Compound, Symmetry, Method, Result
LaYb4O(BO3)3, Cm, r2SCAN, calculated band-gap energy 0.07 eV
monoclinic ZrTiMoO6, Pc, r2SCAN+U shifted to the HSE06 gap, calculated onset–gap separation (E_onset − E_gap) 0.41 eV; direct optical absorption onset E_onset at 10 μm⁻¹ 2.81 eV; direct absorption coefficient at 589 nm 5.7 per μm; η_max of an ideal 0.5 μm thick solar cell (direct transitions only) 21.1 %
AlB2-type lutetium diboride, -, r2SCAN, imaginary dielectric function ε_2 (interband only) at 0.5 eV 0.00; imaginary dielectric function ε_2 (interband only) at 0.75 eV 0.00; imaginary dielectric function ε_2 (interband only) at 1 eV 0.08; imaginary dielectric function ε_2 (interband only) at 1.25 eV 0.85; imaginary dielectric function ε_2 (interband only) at 1.5 eV 4.1; imaginary dielectric function ε_2 (interband only) at 2 eV 7.8
orthorhombic Hf3NiIr2ZnAl2, Amm2, r2SCAN, Hf 5d orbital occupancy per atom 3.1; barycentre of the filled part of the Hf 5d band referenced to the Fermi energy -2.83 eV; Ni 3d orbital occupancy per atom 8.9; barycentre of the filled part of the Ni 3d band referenced to the Fermi energy -2.09 eV; Ir 5d orbital occupancy per atom 8.0; barycentre of the filled part of the Ir 5d band referenced to the Fermi energy -3.34 eV
RbCoScCl6, C2, r2SCAN+U+rVV10, average spin moment per Co atom including induced moments 3 μB
monoclinic YCrO4F, C2/m, HSE06, calculated band-gap energy 3.78 eV
monoclinic RbK2Tl3I6, C2/m, r2SCAN+rVV10, Tl 6p orbital occupancy per atom 0.9; I 5p orbital occupancy per atom 5.5; I 5p-band center vs. VBM (occupied states) -1.15 eV
triclinic C12H12CdN12, P-1, r2SCAN+rVV10, stiffness coefficient c44 3.9 GPa; stiffness coefficient c55 16.4 GPa; stiffness coefficient c66 13.1 GPa; stiffness coefficient c14 2.0 GPa; stiffness coefficient c15 -13.7 GPa; stiffness coefficient c16 -15.8 GPa